First-principles data

F at the Σ9 (114)[1-10] symmetric tilt boundary in face-centred cubic Rh (0.82 solute atoms per nm²) was studied in PBEsol (remark: the same calculation in r2SCAN missed its lab check), where its segregation energy from its most stable site in bulk Rh (negative if bound) (most stable site) equals -0.88 eV.